Simulation summary

Within PBEsol on r2SCAN geometries, slip by 1/2[1-11] on (110) in CuZn in Pm-3m (remark: not checked against measurements) is found to have an unstable stacking fault energy γ_usf with relaxation only normal to the slip plane of 428 mJ/m² and a GSFE at full slip (normal relaxation only) of 101 mJ/m².

the reaction CH2CH* → CH2* + CH* on Ru(10-11) was studied in rev-vdW-DF2 (remark: not checked against measurements), where its reaction energy for separately adsorbed reactants and products equals -0.96 eV.

Within DFT-HSE06, the Ce_Al defect in alpha-AlF3 (remark: this charge state isn't settled) is found to have a nearest-neighbour Ce–F distance, charge state +1 of 2.11 Å, a cerium displacement from the lattice site in the +1 charge state of 0.00 Å, a nearest-neighbour Ce–F distance, charge state 0 of 2.20 Å and a cerium displacement from the lattice site in the 0 charge state of 0.00 Å.

A vacancy of Al next to a vacancy of N in wurtzite AlN in P63mc (charge +3, spin 3/2, about Cs symmetry, nucleus: Al with 4 N at 1.87 to 1.88 Å, 1.88 Å from the atom with the most spin, mean of 2 alike) was studied in DFT-HSE06 (remark: a state with opposed spins is lower; the ground state is unsure), where its aluminum-27 nuclear quadrupole coupling eQV_zz/h equals -2.39 MHz, its quadrupole asymmetry parameter equals 0.43, its net spin within the atom's Voronoi cell equals 0.002 electrons, its Ns↑ − Ns↓ in the atom's PAW sphere equals -0.003 electrons, its net p-electron spin within the atom's projector augmented-wave sphere equals -0.005 electrons and its d-orbital spin population in the atom's PAW sphere equals 0.005 electrons.

Within DFT-r2SCAN, an O atom (bonded to 4 In; 3.10 Å from the defect) at an O vacancy holding two H (charge +2; as one H on metal and a hydroxyl; the missing O was bonded to 4 In and 1 Zn; nearest metals Zn at 2.0 Å, In at 2.3 Å, In at 2.6 Å, In at 2.7 Å and In at 2.8 Å) in indium zinc oxide (amorphous, 5 In per 1 Zn) (remark: such values missed their lab check; a learned potential made the glass) is found to have an oxygen-17 quadrupolar coupling C_Q of -4.31 MHz and a η (EFG) of 0.82.

An O atom (bonded to 1 Ga and 2 Zn at 1.89 to 1.97 Å) in amorphous In-Ga-Zn-O (In:Ga:Zn = 4:2:3) (defect-free, quenched sample 3) was studied in HSE06 on r2SCAN geometries (remark: such values missed their lab check; a learned potential made the glass; the sign means little, as η is near 1), where its oxygen-17 quadrupolar coupling C_Q equals 3.37 MHz.

anatase-type TiO2 containing 2 interstitial H and 2 Ti-site In for every 8 formula units (lowest arrangement found, stress-free, space group P1, the ideal anatase cell's axes a ≤ b) was studied in r2SCAN+rVV10 (remark: not checked against measurements; includes local shifts around the defects), where its site-averaged Ti polar displacement δa equals 0.014 Å, its average b-axis polar displacement of titanium atoms equals 0.035 Å, its polar displacement parallel to c averaged over titanium sites equals 0.037 Å and its ionic polarisation (point-charge model, formal valences) equals 2.9 μC cm⁻².

Mo on Al's site in α-Al2O3 in R-3c (neutral, 3 unpaired electrons, 1e20 defects/cm³) was studied in HSE06 (partly with r2SCAN force constants) + T-matrix and Boltzmann transport (remark: the same calculation in r2SCAN missed its lab check; leaves out scattering by the defect's spin or reorientation), where its average inverse phonon lifetime due to defects at 2 THz equals 0.88 ns⁻¹, its average inverse phonon lifetime due to defects at 3 THz equals 5.5 ns⁻¹, its average inverse phonon lifetime due to defects at 4 THz equals 27 ns⁻¹, its average inverse phonon lifetime due to defects at 6 THz equals 200 ns⁻¹, its average inverse phonon lifetime due to defects at 8 THz equals 110 ns⁻¹ and its average inverse phonon lifetime due to defects at 12 THz equals 120 ns⁻¹.

Within DFT-HSE06, a Si atom (bonded to 1 H at 1.47 Å, 2 O at 1.62 to 1.75 Å and 1 Si at 2.32 Å; bonded to the added H; 0.2 Å into the Si from the interface) at interstitial H (charge +1; 0.4 Å into the amorphous SiO2 from the interface) in a stack of SiO2 on Si(001) under 1.5% biaxial tension (remark: one small model of the interface; includes a wider rearrangement of the stack) is found to have a ground-state intrinsic atomic orbital (IAO) charge on the silicon atom of 1.08 e.

Cd-doped wurtzite ZnO with Cd on 33.3% of cation sites (stress-free, one quasi-random Zn32Cd16O48 cell, uniform polarization reversal through the layered hexagonal structure) was studied in r2SCAN+rVV10 (remark: not checked against measurements), where its polarization switching barrier equals 85.3 meV per formula unit, its ΔE(reversed − initial), same dopant site occupancy equals 0.1 meV per formula unit and its half the switched polarization along c equals 77.5 μC cm⁻².

Within B2GP-PLYP-D3(BJ)//ωB97X-D3(BJ), the gas-phase dissociative ionization e⁻ + LaEtCl2 → LaEtCl + Cl⁺ + 2 e⁻ (remark: not checked against measurements) is found to have a thermodynamic threshold (T = 0 K) of 18.26 eV.

Within transition-state theory on ωB97M-V//r2SCAN+rVV10, the reaction O-[C5H13O2Si]* + HfCp(NMe2)3 → O-Hf(C5H5)(NMe2)2* + [C5H13O2Si]NMe2 (HfCp(NMe2)3 = (cyclopentadienyl)tris(dimethylamido)hafnium) at a full inhibitor layer of trimethoxy(propyl)silane (bound by Si(nPr)(OMe)3 + H* → SiC5H13O2* + CH4O; 2.8 per nm²), less one molecule per cell, on amorphous SiO2 with 4.1 OH per nm² (1.45 nm² cell, gas at 10 Pa) (remark: not checked against measurements; an unconfirmed saddle; one patch of a glass that a learned potential made; the separated products may be too high; the slab has a lower form; with estimated vibrations) is found to have a base-10 logarithm of the per-site net rate in s⁻¹ at 150 °C, assuming no competing reactions of -22.0, a base-10 logarithm of the per-site net rate in s⁻¹ at 250 °C, assuming no competing reactions of -18.8 and a base-10 logarithm of the per-site net rate in s⁻¹ at 350 °C, assuming no competing reactions of -16.5.